We ran r²SCAN on r²SCAN+rVV10 geometries on a surface Ru atom (bonded to 9 Ru, and to O of the adsorbate; level with the adsorbate-free surface's top heavy atom; one of 2 alike) beside intact adsorbed MeSO3H on bare Ru(0001) slab (coverage 0.99 per nm²) (remark: at best metastable, as a reacted form is lower) and found that its ground-state Bader charge of Ru is 0.10 e and its atoms-in-molecules (AIM) charge on Ru with the core vacancy present and its charge counted is -0.18 e.
When a surface Ru atom (bonded to H, 6 Al and 4 Ru, and to 2 C of the adsorbate; 0.2 Å above the adsorbate-free surface's top heavy atom; one of 2 alike) beside reacted GaEt3 (split into C2H5Ga (on Al and Ru) and 2 × C2H5 (on Ru)) on RuAl(110) (clean surface) (coverage 1.00 per nm²) is calculated with r²SCAN on r²SCAN+rVV10 geometries (remark: other products may be lower), the ground-state Bader charge of Ru is -1.37 e and the atoms-in-molecules (AIM) charge on Ru with the core vacancy present and its charge counted is -1.27 e.